| compound | space group | theory | remark | ΔE_mix vs. P4/ncc WO3 and P4/ncc MoO3 [meV atom⁻¹] |
|---|---|---|---|---|
| tetragonal MoWO6 | #85 | r2SCAN+rVV10 | doubtful: the cell and its end members may not have kept one structure | 4.763 |